Calculated properties

We ran r2SCAN+rVV10 on P63/mmc Mg(10-10) on C2/m NbAs2(20-1), fit 2 and found that its W_sep is 1.91 J/m^2, its minimum distance across the interface d_min is 2.52 angstrom and its work function of Mg minus that of NbAs₂ is -1.45 eV.

We ran r2SCAN+rVV10 on Fm-3m Au(100) on Amm2 KNbO3(100) and found that its minimum distance across the interface d_min is 3.46 angstrom and its interfacial dipole shift is 0.902 eV.

When Fm-3m Pt(110) on F-43m BAs(110) is calculated with r2SCAN+rVV10 with HSE06 band edges (remark: this method failed a lab check: a barrier's change between two metals on one substrate), the electron Schottky barrier is 1.25 eV and the hole Schottky barrier is 0.506 eV.

We ran HSE06 + spin-orbit coupling on the In₀.₀₆₂₅Al₀.₁₈₇₅Ga₀.₇₅N/In₀.₁₈₇₅Ga₀.₈₁₂₅N interface on a (0001) GaN substrate (remark: this method failed a lab check: barrier for holes) and found that its valence band step from In₀.₁₈₇₅Ga₀.₈₁₂₅N to In₀.₀₆₂₅Al₀.₁₈₇₅Ga₀.₇₅N is -0.331 eV.

When 1L-ScOBr/1L-SiH is calculated with r2SCAN+rVV10 with HSE06 band edges (remark: this method failed a lab check: barrier for holes), the valence band step from ScOBr to SiH is 2.57 eV.

When a C₄₉-TiSi₂ contact to Si(110) is calculated with DFT-r2SCAN, the interface energy E_int is 1.40 J/m^2.

When RbCaF₃(110) deposited on TlBiTe₂(10-14) is calculated with r2SCAN+rVV10, the W_sep is 0.394 J/m^2, the minimum distance across the interface d_min is 2.48 angstrom and the interfacial dipole shift is -0.408 eV.

When Ni₃P(110) deposited on RaF₂(110) is calculated with r2SCAN+rVV10, the minimum distance across the interface d_min is 2.11 angstrom and the interfacial dipole shift is 2.11 eV.

When ZnTe(110) grown on monoclinic HfO₂(10-1) is calculated with r2SCAN+rVV10 with HSE06 band edges, the valence band step from HfO₂ to ZnTe is 2.33 eV and the conduction band step from HfO₂ to ZnTe is -1.30 eV.

When GeH on MgAl2Se4 is calculated with r2SCAN+rVV10 with HSE06 band edges, the conduction band step from MgAl₂Se₄ to GeH is 0.0809 eV.

When 1L-PtS₂/1T-TaSe₂ is calculated with r2SCAN+rVV10 with HSE06 band edges (remark: this method failed a lab check: a barrier's change between two contacts, against spectra), the electron Schottky barrier is 0.753 eV and the hole Schottky barrier is 1.90 eV.

We ran r2SCAN+rVV10 on Al(110) deposited on LaCuOSe(100), coincidence cell 4 and found that its minimum distance across the interface d_min is 1.80 angstrom and its interfacial dipole shift is 1.31 eV.